Simulation summary

r²SCAN gives Y<sub>6</sub>O in No. 62 a volume per atom of 28 Å³ per atom.